DFT results

[rev-vdW-DF2] HCOOH* on C-precovered Rh(111), 4.0 C nm⁻², simulation cell of 1.01 nm² in the surface plane: minimum bond length from adsorbed-species oxygen to surface rhodium = 2.15 angstrom, r_max(O–C), adsorbate-internal bonds = 1.31 angstrom, C–H bond length in the adsorbate = 1.10 angstrom, O–H bond length in the adsorbate = 1.01 angstrom